DFT results

A Ga atom (bonded to 5 O; 2.64 Å from the defect) at an O vacancy (charge +2; the missing O was bonded to 2 In and 1 Ga; nearest metals In at 1.9 Å, In at 2.3 Å, Ga at 2.6 Å, Ga at 3.1 Å and In at 3.2 Å) in amorphous In-Ga oxide (In:Ga = 1:1) was studied in LAK on r2SCAN geometries (remark: such values missed their lab check; a learned potential made the glass), where its ⁷¹Ga QCC (C_Q) equals -34.7 MHz.
Within RPA+rSE@PBEsol//r2SCAN+rVV10, the Mo(CO)₆/monoclinic HfO₂(001) adsorption system, bare surface (coverage 0.95 per nm², intact) (remark: not checked against measurements; the surface is metastable, as it has a lower form; a bond of the surface opens) is found to have an adsorption energy, negative when adsorption is favourable of -2.09 eV.
Rh on Ti's site in tetragonal SrTiO3 (I4/mcm) (charge +1, spin 1, about C1 symmetry, nucleus: Ti with 6 O at 1.85 to 2.14 Å, 3.99 Å from the atom with the most spin, mean of 2 alike) was studied in DD-PBE0 on HSE06 geometries (remark: not checked against measurements; some of the distortion may be the host's own), where its C_Q(⁴⁷Ti) equals 21.1 MHz.
Within r²SCAN, O vacancy near the amorphous HfO₂/amorphous Al₂O₃ interface (4.1 Å into the amorphous Al2O3 from interface 1, at a site bonded to 3 Al) (remark: one site in one model; shallow levels aren't counted; a nearby site is lower; a lower state of another sort isn't counted; a lower structure may be missing) is found to have a preferred charge state for a Fermi level at the valence band top of amorphous HfO₂ of 2 e and a stable defect charge for the Fermi level at the bottom of the conduction band of amorphous HfO₂ of 0.00 e.
Within r²SCAN, a Σ9 (221)/[11̄0] symmetric tilt grain boundary in face-centred cubic Cu (pulled along its normal at 0 K with the lateral lattice held, 40-site bicrystal 2.5 Å across at its narrowest with boundaries 12 Å apart, 450 eV cutoff, strain counted from the clean bicrystal's length, tension positive) (remark: not fully relaxed; a rearranged structure's, as it has already given way in part) is found to have a σ_nn(ε = 18%) of 9.3 GPa.
Within r2SCAN ΔSCF, Li on Ga's site next to interstitial Li in beta-Ga2O3 (C2/m) (charge -1, on the Ga site with 6 O at 1.94 to 2.08 Å, atom: Li with 6 O at 1.83 to 2.37 Å and 1 Li at 2.16 Å, part of the defect) (remark: such values missed their lab check, which had only other elements) is found to have a Li 1s XPS chemical shift vs. Li on the Ga site (q = -2) of 0.79 eV, an initial-state term of ΔE_B(Li 1s) (reference: Li on the Ga site, defect charge -2) of 0.93 eV and a final-state relaxation contribution to the Li 1s BE shift (reference: Li on the Ga sublattice at charge -2) of -0.14 eV.
Within r2SCAN+rVV10, Lu-doped polar orthorhombic ZrO₂ (Pca2₁) with Lu on 6.25% of cation sites and charge-compensating vacancies on 1.56% of O sites ((111) film at +2% biaxial strain, one quasi-random Zr30Lu2O63 cell, uniform polarization reversal with oxygen crossing the cation planes, through Pbcm) is found to have a volume per cation site at the transition state of 34.31 Å3 and a calculated VBM–CBM gap (at the transition state) of 3.49 eV.
the gas-phase oxidative addition RhCp + HBr → RhHCpBr was studied in PBE0-D3(BJ)//ωB97X-D3(BJ) (remark: the same calculation in ωB97M-V missed its lab check on transition metals' reaction enthalpies), where its Δ_rH(298 K) equals -209.0 kJ/mol.
Interstitial C in RhSi (Pnma) (another low site, C next to 3 Si and 2 Rh, 1.43 Å from the nearest ideal Rh site) was studied in r²SCAN (remark: not checked against measurements), where its energy relative to r2SCAN's most stable site (C next to 3 Si and 2 Rh, host Si displaced off the lattice sites), without zero-point energy equals 0.04 eV.
Randomly placed Cu atoms on W sites in W (Im-3m) (3.0 per 100 lattice sites) was studied in GGA-PBEsol, where its smallest nearest-neighbour separation between copper atoms equals 2.59 Å, its smallest separation between any copper atom and its nearest tungsten neighbour equals 2.67 Å and its smallest nearest-neighbour separation between tungsten atoms equals 2.67 Å.
initially bare GaAs(110), after adsorbing 5.9 H per nm² (1.35 nm² cell) was studied in r2SCAN+rVV10 (remark: this method missed its lab check on level shifts), where its change in the vacuum level from the unmodified surface, with potentials aligned deep in the slab equals -0.16 eV.
Sc_{La} in hexagonal lanthanum(III) oxide (P3̄m1) (charge -1, spin 1/2, about Cs symmetry, nucleus: La with 7 O at 2.33 to 2.77 Å, 6.73 Å from the atom with the most spin, mean of 2 alike) was studied in HSE (remark: hardly checked against measurements for such a metal; the cell is far too small for this state; the orbital term is left out, and may be large; the isotropic part lacks core polarization), where its smallest-magnitude principal value of the ¹³⁹La hyperfine tensor equals 13.3 MHz, its ¹³⁹La A-tensor principal component (intermediate in magnitude) equals 13.8 MHz and its largest-magnitude principal value of the ¹³⁹La hyperfine tensor equals 14.2 MHz.
a regular Si-O bond near the interface of nitrided SiO2 on Si(001) (0.9 Å into the amorphous SiO2 from interface 1, total charge 0, reaction: among the atoms of Si-O + H2O, a step that breaks O-H and forms Si-O and O-H) was studied in HSE (remark: one path at one site in one model; a more direct path may be much lower; a higher saddle may be missing; not checked against measurements), where its activation energy of the reverse reaction equals 0.52 eV.
Within ωB97M-V//r2SCAN+rVV10, the reaction Ga(OH)* + 2 F* → Ga vacancy + GaF2(OH)(g) at a top Ga atom (originally bonded to 5 F) on GaF3(01-12) at its fivefold site (2.01 nm² cell) (remark: not checked against measurements) is found to have a desorption energy (E_des) of the etch product of 5.02 eV.
Within r2SCAN on r2SCAN+rVV10 geometries, one Ne atom in amorphous GeS2 (at one cell's lowest site, centred 3.21 Å from the nearest atom of the undisturbed glass, closest contact Ne to S 3.21 Å) (remark: not checked against measurements; a learned potential made the glass) is found to have a gas insertion energy E_ins (w.r.t. the free gas, negative for binding) of -0.04 eV.
adsorbed CH₃CHO on Ni(111) was studied in detailed balance with unit sticking on optB88-vdW//rev-vdW-DF2 (remark: the same calculation in rev-vdW-DF2 missed its lab check on binding energies), where its log10 of the desorption rate constant in s⁻¹ at 200 °C equals 8.8, its log10 of the desorption rate constant in s⁻¹ at 300 °C equals 10.3 and its log10 of the desorption rate constant in s⁻¹ at 400 °C equals 11.4.